Simulation summary

Calculations on AgZnInSe<sub>3</sub> (space group C222<sub>1</sub>) (carriers: holes) with HSE06 with spin-orbit coupling where it matters, at 300 K yield a density-of-states mass of the holes in HSE06 of 0.60 mₑ.